First-principles data

formula	symmetry	system	method	result
rhombohedral SrNiCuSi (strontium nickel copper silicide)	R3m, #160	(11-20) surface, 6.1 Å slab	r2SCAN	N(E) within ~0.2 eV of EF 0.707 states/eV per atom
trigonal Ni2In3 intermetallic	P-3m1, #164	(11-20) surface, 6.5 Å slab	r²SCAN+rVV10	E_vac − EF 4.48 eV